Simulation summary

* near-interface Ge dangling bond backed by three Ge, Al2O3 on Ge(001), 0.7 Å into the Ge from interface 1, the upper (001) face of Ge against Al2O3, total charge +1, reaction: Ge-H + H on an anion → bare Ge + H2: HISS (remark: one path at one site in one model; the atom ends bonded to another, not bare; an end point may not be fully relaxed; not checked against measurements) reverse energy barrier 1.51 eV
* V_O + 2 F near the a-SiO2/a-InGaZnO4 interface, within non-crystalline InGaZnO4, 3.3 Å from interface no. 1: DFT (r2SCAN) (remark: one site in one model; includes a wider rearrangement of the stack; not checked against measurements) E_bind(2 F) referenced to free atoms, positive for binding, q = 0 for both initial and final states 9.63 eV
* electron-impact ion-pair formation from gas-phase B(SH) giving B⁺ + SH⁻: r²SCAN-D4//ωB97X-D3(BJ) (remark: not checked against measurements) thermochemical reaction threshold ΔE(0 K) 10.62 eV
* amorphous InGaZnO4 with 6.9 OH groups/nm², Ti atom (in C6H18N3Ti; bonded to 3 N, and to 2 O of the surface) of the adsorbed product of the step O-H* + Ti(NMe2)4 → O-Ti(NMe2)3* + HNMe2, θ = 0.86 nm⁻²: r²SCAN+rVV10 (remark: one small patch, and a learned potential made the glass; the surface is metastable, as it has a lower form; the product may have lower forms) min. Ti-N bond distance 1.90 Å, largest bond length d(Ti–N) 2.23 Å, min. Ti-O bond length (to surface) 1.90 Å, max. Ti-O bond length (adsorbate-substrate) 1.98 Å, Δz above the uppermost heavy atom of the adsorbate-free surface 0.9 Å
* amorphous multicomponent oxide with In, Ga and Zn cations in a mole ratio of 1:3:2, O atom (bonded to 1 In and 3 Zn; 3.34 Å from the defect) at interstitial H (charge -1; as H on metal; nearest metals Zn at 1.7 Å, In at 1.8 Å, Ga at 2.8 Å, In at 3.2 Å and Zn at 3.2 Å): HSE06 on r²SCAN geometries (remark: such values missed their lab check; a learned potential made the glass; the structure isn't a minimum in HSE06; usually not the lowest form at this charge) ¹⁷O QCC (C_Q) 1.87 MHz
* (001) silicon with HfO2 over an interlayer of SiO2, O atom (bonded to 2 Si at 1.64 Å with an angle of 134°; 3.1 Å from the defect's centre; 0.8 Å into the amorphous SiO2 from the Si/SiO2 interface at the channel's upper face) at interstitial H (charge -1; 2.2 Å into the amorphous SiO2 from the Si/SiO2 interface at the channel's upper face) in a stack: hybrid DFT (HSE06) (remark: one small model of the interface; includes a wider rearrangement of the stack) q_O (IAO, ground state) -0.91 e
* the 180° domain wall on (100) in polar orthorhombic (Pca21) Hf0.75Zr0.25O2, with the tetragonal pattern reversed and the polar layers in register, cations ordered with one Zr in each 12-atom cell: LDA on r²SCAN+rVV10 geometries (remark: not checked against measurements) γDW 244.5 mJ/m², Eb for moving the whole wall by one step via oxygen crossing the cation plane 56.8 mJ/m²
* Si2H6 adsorbed on α-cristobalite SiO2(101) with 2.4 OSiMe3 and 2.4 OH per nm², coverage 0.61 per nm², intact: r²SCAN+rVV10 (remark: one of several forms of this termination) adsorbate-induced shift of the vacuum level 0.10 eV
* Co at the Σ13 (510)[001] symmetric tilt grain boundary in fcc Cu, substituting for Cu, 1.02 solute atoms per nm²: PBEsol + Landauer transport (remark: the same calculation in r2SCAN missed its lab check on pure metals' clean boundaries; the functionals differ widely on the added resistance; what a magnetic solute adds depends strongly on the functional; may not be converged) additional specific resistance due to the solute 0.069 fΩ m², specific resistance 0.181 fΩ m², mean electron reflectance 17.0 %, ballistic Landauer conductance per unit area 0.9400 ×10¹⁵ S/m²
* wurtzite Al0.75Sc0.25N with La on 12.5% of the cation sites, stress-free, one quasi-random Al30Sc12La6N48 cell: r²SCAN+rVV10 (remark: not checked against measurements) a-axis lattice parameter 3.333 Å, c-axis lattice constant 5.130 Å
* a shorted capacitor of polar (Pca21) Hf0.5Zr0.5O2 (111) between Ag(111) electrodes, 6 cation planes thick, ordered alloy, fcc Ag strained to fit the film, abrupt single-domain model, polarization counted from cubic fluorite: RPBE on r²SCAN+rVV10 geometries (remark: the same calculation in HSE06 missed its lab check; the electrode is strained by up to 6.6%; an electrode reconstructed) EC − EF at the interface that the polarisation points away from 1.48 eV, electron injection barrier at the electrode to which the polarization points 0.84 eV, hole injection barrier at the electrode from which the polarization points away 2.65 eV, p-type Schottky barrier with polarisation pointing towards the interface 3.29 eV
* nitrogen-on-oxygen substitutional defect in amorphous indium-gallium-zinc oxide (In:Ga:Zn molar ratio of 1:4:1), substituting for O that had Ga neighbors at 1.85, 1.90 and 2.13 Å and one Zn at 2.20 Å, Fermi energy at the conduction band edge, with respect to ½N2 and ½O2: DD-PBE0 (remark: a learned potential made the glass; not checked against measurements, and a related check on crystals missed; one site in one model) formation energy in charge state -1 3.15 eV